Crystal	Method	Remark	Result
Pm-3m VRh3(100) on Cmce Ba2PdF6(100)	r²SCAN+rVV10 with HSE06 band edges	this method failed a lab check: a barrier's change between two metals on one substrate	Schottky barrier Φn 1.14 eV; Schottky barrier Φp 2.88 eV
monolayer antimonene on PdBi2	r²SCAN+rVV10 with HSE06 band edges	this method failed a lab check: a barrier's change between two contacts, against spectra	Schottky barrier Φn 0.557 eV; Schottky barrier Φp 0.912 eV
cubic potassium telluride (111) contacted by tetragonal copper dialuminide (110)	r²SCAN+rVV10 with HSE06 band edges	this method failed a lab check: a barrier's change between two metals on one substrate	Schottky barrier Φn 1.35 eV; Schottky barrier Φp 1.43 eV
copper (001) bonded to magnesium silicon nitride (010)	r²SCAN+rVV10 with HSE06 band edges	-	Schottky barrier Φn 2.96 eV
arsenic (01-12)/single-layer titanium trisulfide junction	r²SCAN+rVV10 with HSE06 band edges	this method failed a lab check: a barrier's change between two contacts, against spectra	Schottky barrier Φn 0.296 eV; Schottky barrier Φp 0.819 eV
orthorhombic lanthanum yttrium oxide (100) contacted by cubic MgAg (100)	r²SCAN+rVV10 with HSE06 band edges	this method failed a lab check: a barrier's change between two metals on one substrate	Schottky barrier Φn 1.92 eV; Schottky barrier Φp 4.43 eV
4H-SiC channel with an a-Hf0.9Y0.1O1.95 dielectric	r²SCAN with hybrid band edges	a learned potential made the glass; this method failed a lab check: barrier for electrons	CBO (Hf0.9Y0.1O1.95 relative to 4H-SiC) 0.918 eV
3C-SiC (110)/TiNi2Ga interface	r²SCAN with HSE06 band edges	this method failed its lab check	Schottky barrier Φn 0.37 eV; Schottky barrier Φp 1.85 eV